Computed values

1. Y$_2$MgRh$_5$B$_2$ (space group P4/mbm, no. 127): r2SCAN Y-4d N(E$_F$) per eV per Y atom 0.33, Rh-4d N(E$_F$) per eV per Rh atom 0.36, B-2p N(E$_F$) per eV per B atom 0.24